one CO molecule on suspended single-layer h-BN with a tetravacancy (one N plus its three neighbors) whose 6 edge atoms are substituted with O, physisorbed configuration
functional: r²SCAN+rVV10
distance between the center of mass and the sheet midplane: 2.38 Å
lateral COM distance from the defect centre: 0.18 Å
angle between the line from the molecule's O to its C and the normal that points away from the sheet: 87 degrees
q_Bader(molecule): 0.00 e
minimum molecule–sheet distance d(C_mol–B_sheet): 3.30 Å
minimum molecule–sheet distance d(C_mol–O_sheet): 3.15 Å

one H2 molecule on free-standing graphene with a divacancy whose 4 rim atoms are replaced by O, at the transition state for permeation
functional: r²SCAN+rVV10
distance between the center of mass and the sheet midplane: 0.00 Å
lateral COM distance from the defect centre: 0.00 Å
acute angle between the molecule's axis and the sheet's normal: 9 degrees
q_Bader(molecule): 0.03 e
minimum molecule–sheet distance d(H_mol–O_sheet): 2.02 Å
H-H bond length in the molecule: 0.719 Å